{"formula": "niobium molybdenum silicide Nb₄MoSi₃", "sg": "I4/mcm, #140", "xc": "SevenNet-l3i5 (machine-learned potential)", "frequency of the lowest Γ-point optical mode (negative values denote imaginary frequencies) [1/cm]": 97.45}
{"formula": "intermetallic MgTaPd₂", "sg": "Cmmm, #65", "xc": "r²SCAN", "theoretical bandgap energy [eV]": 0.00}
{"formula": "cesium nickel oxide Cs₄NiO₄", "sg": "C2/m, #12", "xc": "GGA-PBEsol", "average DOS within approximately ±0.2 eV of the Fermi level [states/eV per atom]": 0.845, "spin polarisation in the vicinity of the Fermi level [%]": -99.58, "highest spin moment of any atom [μ_B]": 0.865}
{"formula": "KMgPO4", "sg": "P21/c", "xc": "DSH", "theoretical bandgap energy [eV]": 9.42}